Calculated properties

Within r²SCAN+rVV10, the reaction Si-O + H2S → Si-SH + H-O of one molecule with one Si-O bond in amorphous organosilicate dielectric (SiCOH) containing one -CH3 group per silicon atom (simulated as Si22C22O33H66) (for a single site chosen for its low-energy product, bond length 1.65 Å, the Si under attack bound to 3 O and 1 C and the departing O to 2 Si at 128° to that bond) (remark: this method missed its lab check on reaction energies; the glass is a bond-switching model) is found to have a ΔE_r with respect to the isolated gas molecule and the empty glass host (exothermic if < 0) of 0.05 eV.